{"formula": "gallium nitride (GaN)", "case": "Be_Ga–Be_i pair, charge +1, Cs symmetry, local vibrational mode: the 2nd highest of 10", "xc": "DFT-r2SCAN", "fractional contribution to the mode's kinetic energy from the defect beryllium atom whose nearest nitrogen neighbour is further away": 0.41, "normalized kinetic energy distribution (KED) weight in the mode for a neighboring N atom 1.68 Å away from the defect's Be": 0.35, "E_kin(atom)/E_kin(mode) for the defect Be closer to its nearest N": 0.04, "normalized kinetic energy distribution (KED) weight in the mode for a neighboring N atom 1.59 Å away from the defect's Be": 0.03, "displacement angle θ from the c axis (defect Be with the longer nearest-N distance) [degrees]": 42}